Calculated properties

r2SCAN gives the (100) surface plane of CuGe2Sb3 in Cc a surface energy per unit area of 0.6 J/m2.
r²SCAN+rVV10 gives RhIr4 in I4/m a total magnetic moment per atom of 0.0 μB per atom.
r2SCAN predicts that Ca6ZrS8 in Fm-3m has an elongation of the crystal's equilibrium form of 1, a flatness of the minimum-surface-energy crystal shape of 1, a percentage area of the main crystallographic form in the equilibrium habit of 100 %, an average surface energy of the equilibrium crystal shape of 0.511 J/m2, an energy of formation for a particle 5 nanometres in size of -2.226 eV atom⁻¹ and a particle sphericity from the Wulff construction of 0.81.
the study of adsorption in HSE06 (starting from r²SCAN's structures) gives the (010) surface plane of wurtz-stannite Cu2MgSiS4 an E_ads(O) from HSE06 of 1.92 eV, an E_ads(S) from HSE06 of 1.39 eV and a ΔΔE_ads(O − S) from HSE06 hybrid DFT of 0.54 eV.